According to DFT-r2SCAN, orthorhombic SrNpP2O8 [#64] has an effective mass of electrons of 14.00 m0.
At the r²SCAN+rVV10 level, C11H11NOS2 [P-1] shows an effective mass of electrons of 3.80 m0.
According to DFT-r2SCAN, trigonal Pu2MgK3O9 [#164] has an effective mass of electrons of 5.00 m0.
According to r²SCAN+U, monoclinic Mn2P5O16 [#13] has an effective mass of electrons of 9.50 m0.